Computed values

PBEsol predicts that a neutral Cd_Te center (site 7 of 7) in Cd6ZnTe7 in R3m, no. 160 (42-atom supercell, referenced to the pure elements) (remark: doubtful) has a formation energy E_f of 3.00 eV.
HSE06 gives the (11-20) facet of europium (Eu) in P63/mmc, no. 194 (film 11.4 angstroms in thickness) a net magnetization of 7.87 μB/atom.